| compound | functional | remark | log10 of the forward rate coefficient in s⁻¹ at 200 °C | log10 of the forward rate coefficient in s⁻¹ at 300 °C | log10 of the forward rate coefficient in s⁻¹ at 400 °C | log10 of the reverse rate constant in s⁻¹ at 300 °C, per site at unit coverages | log10 of the reactive uptake coefficient per gas-surface collision at T = 300 °C |
|---|---|---|---|---|---|---|---|
| the reaction AlH(CH3)I* → AlH(CH3)* + I* on Al-terminated Al3Ti(110) | harmonic transition-state theory on optB88-vdW//rev-vdW-DF2 | the same calculation in rev-vdW-DF2 missed its lab check on barriers | 11.2 | 11.4 | 11.5 | 11.9 | 0.0 |